the gas-phase ligand exchange SiF2(CH3)2 + Al(CH3)3 → SiF(CH3)3 + Al(CH3)2F | transition-state theory with Eckart tunneling on CCSD(T)//ωB97X-D3(BJ) (remark: not checked against measurements) | log₁₀ of the second-order rate constant (cm³ molecule⁻¹ s⁻¹) in the infinite-pressure limit at 100 °C: -24.9 | log₁₀ of the second-order rate constant (cm³ molecule⁻¹ s⁻¹) in the infinite-pressure limit at 200 °C: -22.9 | log₁₀ of the second-order rate constant (cm³ molecule⁻¹ s⁻¹) in the infinite-pressure limit at 300 °C: -21.5 | log₁₀ of the second-order rate constant (cm³ molecule⁻¹ s⁻¹) in the infinite-pressure limit at 400 °C: -20.6